Within LDA, orthorhombic ordered Sn<sub>0.25</sub>Ge<sub>0.125</sub>Si<sub>0.625</sub> in Cmm2 is found to have a transverse wave speed c<sub>T</sub> in a polycrystalline solid of 3.499 km/s and a Debye temperature from elastic constants of 407.1 K. Within PBEsol, monoclinic Ca<sub>3</sub>SrBaO<sub>5</sub> in Cm is found to have a ΔH<sub>f</sub> of -2.84 eV/atom.